First-principles data

r2SCAN+rVV10 run on α-cristobalite SiO2(101) surface with a single-silanol density of 4.9 nm⁻², reaction O-Mn(C5H5)* + NH3 → O-Mn(NH2)* + CpH (co-reactant's ligand exchange; following O-H* + MnCp2 → O-Mn(C5H5)* + CpH; the grafted Mn is bonded to one O and one OH of the surface), 1.63 nm² surface cell (remark: the reference surface isn't in its lowest form) finished: H-C distance at the transition state (a bond that the reaction forms) = 1.29 Å, Mn-N distance at the transition state (a bond that the reaction forms) = 2.04 Å, N-H distance at the transition state (a bond that the reaction breaks) = 1.54 Å, Mn-C distance at the transition state (a bond that the reaction breaks, shortest of 5) = 2.40 Å, Mn-C distance at the transition state (a bond that the reaction breaks, longest of 5) = 3.08 Å, lower bound on the transition state's imaginary frequency = 794 cm-1